First-principles data

- ordered KCaAs0.75P0.25 [I4mm, #107]: r²SCAN ΔHf -1.0 eV/atom
- RbIn5S8 [C2/m], Cl substituting for S (site 4 of 4), 1 in 16: r²SCAN calculated largest energy gap near the Fermi level 1.817 eV, calculated energy gap between occupied and unoccupied states 0.000 eV
- NiCo [Pnma, #62], (001) surface, 9.9-Å-thick slab: HSE03 (remark: doubtful) vacuum work function 4.3 eV
- YHSe2, neutral Y monovacancy in a sheet, 32-atom simulation cell, with respect to the elemental phases: DFT-LDA (remark: doubtful: it includes the strain energy of another functional's geometry) formation energy 7.1 eV
- Sn5InY8 [I-4, #82], neutral Y monovacancy (site 2 of 2), 28-atom simulation cell, with respect to the elemental phases: HSE (remark: doubtful: it includes the strain energy of another functional's geometry) formation energy 3.2 eV
- Cu4YBa2O8 [Cmmm, #65]: HSE DOS within ~0.4 eV of EF 0.159 states/eV per atom
- CrInScO6 [Fmm2, #42]: GW (G0W0@r²SCAN) 50th-percentile optical transition energy 7.764 eV
- Al4NiPtRu2 [P4mm, #99], Ru-site Mn (14-fold site), on 1 of 8 sublattice sites: HSE degree of spin polarisation around EF -5.96 %, largest single-site spin moment (m_max) 4.001 Bohr magnetons